Calculated properties

| formula | case | method | remark | Ru 3d5/2 core-level binding energy relative to EF (calibrated against one experimental peak) [eV] | binding energy offset of the ruthenium 3d5/2 photoemission peak from the substrate's own peak [eV] |
|---|---|---|---|---|---|
| (2×2)-O/Ru(0001) (0.25 ML, hcp hollow) | surface Ru atom (bonded to 9 Ru, and to O of the adsorbate; 1.2 Å below the adsorbate-free surface's top heavy atom) beside intact adsorbed SOCl2, surface concentration Γ = 0.99 nm⁻² | RPBE ΔSCF on r2SCAN+rVV10 geometries | at best metastable, as a reacted form is lower | 279.70 | -0.30 |